DFT results

A two-dimensional crystal of WO2 (#194) (2L) was studied in rev-vdW-DF2, where its calculated direct gap Eg,dir equals 1.705 eV.